* AgLi2Si in F-43m, cubic: r²SCAN+rVV10 energy of formation -0.2 eV/atom
* IrMg2H4 in C2/m, monoclinic: DFT-r2SCAN density 5.82 g/cm³, energy above competing phases 6 meV/atom